Calculated properties

| formula | space group | case | functional | remark | result |
|---|---|---|---|---|---|
| Na₃BaCa₂BiSb₂ | #38 | - | r2SCAN + spin-orbit coupling | - | VB spin splitting 0.00 meV; valence-band spin-splitting coefficient α 0.11 eV Å; conduction-band spin splitting 0.00 meV; spin-splitting coefficient α_CB 0.13 eV Å |
| Mo₂Ga | #139 | - | r²SCAN | - | ⟨q_Bader⟩(Mo) 0.08 e; ⟨q_Bader⟩(Ga) -0.17 e |
| RbCuZnF6 | Imma | - | r2SCAN shifted to the HSE06 gap | - | refractive index at 589 nm for light polarized along a 1.79; index of refraction for b-polarized light (589 nm) 1.81; refractive index along the c axis at 589 nm 1.78 |
| Ti₃O | #163 | - | r²SCAN | - | reflectance at 450 nm 54 %; reflectance at 550 nm 54 %; reflectance at 633 nm 56 %; reflectance at 650 nm 57 % |
| YAgW₂O₈ | #12 | - | r2SCAN + spin-orbit coupling | - | VB spin splitting 0.00 meV; valence-band spin-splitting coefficient α 0.00 eV Å; conduction-band spin splitting 0.00 meV; spin-splitting coefficient α_CB 0.00 eV Å |
| PbCePdS₃ | #11 | - | r²SCAN | - | ΔE_f -1.25 eV per atom |
| ScMnFeB2 | I-4m2 | - | r²SCAN | - | ⟨q_Bader⟩(Sc) 1.64 e; ⟨q_Bader⟩(Mn) 0.32 e; ⟨q_Bader⟩(Fe) 0.00 e; ⟨q_Bader⟩(B) -0.98 e |
| AgO | P42/mmc | - | r²SCAN | - | 4d-projected electron count per Ag site in the occupied bands 9.4; occupied Ag 4d band center relative to the Fermi level -4.07 eV; 2p-projected electron count per O site in the occupied bands 5.0; occupied O 2p band center relative to the Fermi level -4.23 eV |
| HfNi12Zn3 | P4/mmm | - | r²SCAN | - | nearest-neighbour spacing d(Ni–Ni) 2.48 Å; nearest-neighbour Ni–Zn distance 2.48 Å; nearest-neighbour Hf–Ni distance 2.55 Å |
| Ba8Ag5Au | I-4 | - | r²SCAN | - | mean atomic volume 39.0 Å^3/atom |
| Ti2FeIr | Fm-3m | - | r²SCAN | - | bulk modulus 192 GPa |
| Nb2RhTe4 | C2/m | - | r²SCAN | - | bulk modulus 84 GPa |
| Li2CdP4O12 | Pnma | - | r²SCAN | - | 4d-projected electron count per Cd site in the occupied bands 10; VBM-referenced center of mass of the occupied Cd 4d partial DOS -5.28 eV; 3p-projected electron count per P site in the occupied bands 1.1; VBM-referenced center of mass of the occupied P 3p partial DOS -5.56 eV; 2p-projected electron count per O site in the occupied bands 5.1; VBM-referenced center of mass of the occupied O 2p partial DOS -2.74 eV |
| RbPb2PuCl8 | Pmmm | - | r2SCAN+rVV10 | - | ΔE_f -1.92 eV per atom |
| BaCm₂Si₃O₁₀ | #11 | - | r²SCAN | - | barium electric field gradient (V_zz) 7.91 ×10²¹ V/m²; EFG asymmetry (Ba) 0.09; magnitude of e²qQ/h at the Ba site 45.1 MHz; highest NQR transition frequency for Ba 22.6 MHz |
| Cu₂C₃N₃H₅I₂ | #2 | - | HSE06 | - | calculated electronic band gap 3.31 eV |
| Li₄LaCu₃F₁₂ | #204 | - | r2SCAN+U | - | copper site moment 0.55 μ_B; fluorine site moment 0.03 μ_B |
| SrAu₂Sn₃ | #12 | 119Sn Mössbauer spectrum | r²SCAN | - | average Mössbauer isomer shift (IS) referenced to CaSnO₃ or SnO₂ 2.30 mm/s |
| potassium lanthanum tetraphosphate | #4 | - | HSE06 | - | calculated electronic band gap 7.41 eV |
| TmBr₂F | #71 | - | r2SCAN+rVV10 | - | ΔE_f -2.92 eV per atom |
| Nb₄Ga₂C | #227 | - | r²SCAN | metallic, and in good metals electrons carry most of the heat | bulk/shear modulus ratio 1.85; longitudinal acoustic velocity 6.56 km s⁻¹; shear-wave speed c_s 3.68 km s⁻¹; mean sound velocity v_m 4.09 km s⁻¹; Debye temperature T_D 492 K; theoretical minimum κ_L 1.3 W/(m·K) |
| Al4As2O9 | Pbam | - | r2SCAN shifted to the HSE06 gap | - | n_∞ 1.81; electronic contribution to the dielectric constant 3.29; RI at 589 nm 1.84; static electronic birefringence 0.024; double refraction for 589 nm light 0.028; V_d 43 |
| Ba₂In₂Bi₂P | #12 | - | r2SCAN+rVV10 | - | partial DOS of Ba 5d states at E_F per eV and Ba atom 0.13; partial DOS of In 5s states at E_F per eV and In atom 0.071; partial DOS of In 5p states at E_F per eV and In atom 0.22; partial DOS of Bi 6s states at E_F per eV and Bi atom 0.035; partial DOS of Bi 6p states at E_F per eV and Bi atom 0.38; partial DOS of P 3p states at E_F per eV and P atom 0.099 |
| CaMg₅(CO₃)(PO₄)₃(OH) | #2 | - | HSE06 | - | calculated electronic band gap 7.19 eV |